Simulation summary

Compound	Symmetry	System	Method	Remark	Surface energy σ [J/m²]
cubic Ga2Co3MnV2(211)	Pn-3m, #224	-	r2SCAN	-	2.56
cubic Sc3LiO4(100)	Pm-3m, #221	-	r2SCAN+rVV10	-	1.35
tetragonal TcNb3(111)	P4/mmm, #123	-	r2SCAN	-	2.82
Ti2VO5	C2/c	(11-2) surface	r2SCAN	-	1.38
YNiO3	Pnma	(010) surface	r2SCAN	-	1.52
HgAl2Te4	I-4	(110) surface	r2SCAN+rVV10	may be polar	0.55
Bi3AlTa12O36	Cm	(010) surface	r2SCAN	may be polar	1.35
orthorhombic ZnZr2N(001)	Cmcm, #63	-	r2SCAN	-	1.71